Computed values

Formula, Symmetry, Case, Functional, Remark, Result
β-silicon nitride, "P63/m, No. 176", "Ag interstitial defect (Ag_i), roughly C_3h geometry, net charge 0, spin-1/2 state", PBEsol on HSE06 geometries, -, total net spin on silver atoms 0.39 electrons; total net spin on nitrogen atoms 0.48 electrons; total net spin on silicon atoms 0.13 electrons
a 3-atom Pt cluster on monolayer 1T-PtSe2, -, unreacted with the surface, rev-vdW-DF2, the same calculation in r2SCAN+rVV10 missed its lab check; rests on an intact structure that is metastable against reacting with the surface, E(heaped or upright) − E(flat-lying) 0.15 eV
amorphous In-Ga-Zn-O (In:Ga:Zn = 5:1:6), -, "Zn atom (bonded to 4 O at 1.93 to 1.99 Å), pristine structure from quench run 6", r²SCAN, such values missed their lab check; a learned potential made the glass, nuclear quadrupole coupling constant C_Q of ⁶⁷Zn 26.3 MHz; electric field gradient asymmetry parameter 0.38
"clean, distorted cubic TaN(100) surface", -, "surface Ta atom (bonded to 5 N, and to N of the adsorbate; 0.6 Å below the adsorbate-free surface's top heavy atom; one of 2 alike) beside intact adsorbed N2H4, areal coverage of 0.65 per square nanometer", r2SCAN+rVV10, "the thin slab distorts; the surface is metastable, as it has a lower form", shortest Ta-N bond distance 2.20 Å; maximum Ta–N bond length 2.35 Å; d(Ta–N_ads) 2.36 Å